First-principles data

the gas-phase dissociative ionization e⁻ + Ir(C5Me5)(CO)2 → Ir(C5Me5)(CO) + CO⁺ + 2 e⁻
functional: PBE0-D3(BJ)//ωB97X-D3(BJ)
remark: not checked against measurements; a ground state's spin is unsure
minimum energy thermochemically required for the reaction at 0 K: 17.00 eV

gas-phase ion-pair formation e⁻ + CoCp(NH3) → Co(NH3)⁺ + Cp⁻ + e⁻
functional: r²SCAN-D4//ωB97X-D3(BJ)
remark: not checked against measurements
minimum energy thermochemically required for the reaction at 0 K: 8.02 eV

gas-phase dissociative ionization e⁻ + Ti(NMe2)(OH)2 → Ti(NMe2)(OH) + OH⁺ + 2 e⁻
functional: ωB97M-V//ωB97X-D3(BJ)
remark: not checked against measurements
minimum energy thermochemically required for the reaction at 0 K: 18.24 eV

gas-phase ion-pair formation e⁻ + MoO(OMe)2 → MoO(OMe)⁻ + OCH3⁺ (rearranged) + e⁻
functional: r²SCAN-D4//ωB97X-D3(BJ)
remark: not checked against measurements; a ground state's spin is unsure
minimum energy thermochemically required for the reaction at 0 K: 10.32 eV

gas-phase reaction e + AcOH → CH2C(O)OH⁺ + H + 2e with rearrangement of the fragment ion, parent molecule: acetic acid
functional: CCSD(T)//ωB97X-D3(BJ)
minimum energy thermochemically required for the reaction at 0 K: 12.33 eV

Cl-atom loss on electron ionization of gaseous SbCl2(NCO) (products: SbCl(NCO)⁺ + Cl + 2 e⁻)
functional: PBE0-D3(BJ)//ωB97X-D3(BJ)
remark: not checked against measurements
minimum energy thermochemically required for the reaction at 0 K: 11.52 eV

the gas-phase dissociative electron attachment e⁻ + MoCp(allyl)(CO)2 → Mo(allyl)(CO)2⁻ + Cp
functional: r²SCAN-D4//ωB97X-D3(BJ)
remark: not checked against measurements
minimum energy thermochemically required for the reaction at 0 K: 2.74 eV

gas-phase electron-impact dissociative ionization Sb(SH)2 + e⁻ → SH⁺ + Sb(SH) + 2e⁻
functional: ωB97M-V//ωB97X-D3(BJ)
remark: not checked against measurements
minimum energy thermochemically required for the reaction at 0 K: 12.83 eV

the gas-phase dissociative ionization e⁻ + SiCl3(acac) → SiCl2(acac) + Cl⁺ + 2 e⁻, acac: acetylacetonato
functional: ωB97M-V//ωB97X-D3(BJ)
remark: not checked against measurements
minimum energy thermochemically required for the reaction at 0 K: 15.92 eV

gas-phase dissociative ionization e⁻ + GaMe2(NiPr2) → GaMe2⁺ + NiPr2 + 2 e⁻
functional: PBE0-D3(BJ)//ωB97X-D3(BJ)
remark: not checked against measurements
minimum energy thermochemically required for the reaction at 0 K: 9.10 eV

the gas-phase dissociative electron attachment e⁻ + BMe2I → BMeI + CH3⁻
functional: CCSD(T)//ωB97X-D3(BJ)
remark: not checked against measurements
minimum energy thermochemically required for the reaction at 0 K: 4.34 eV

Nb(NH2)3⁻ + O dissociation channel of electron attachment to an isolated NbO(NH2)3 molecule
functional: PBE0-D3(BJ)//ωB97X-D3(BJ)
remark: not checked against measurements; a structure keeps a stray imaginary mode; a ground state's spin is unsure
minimum energy thermochemically required for the reaction at 0 K: 7.55 eV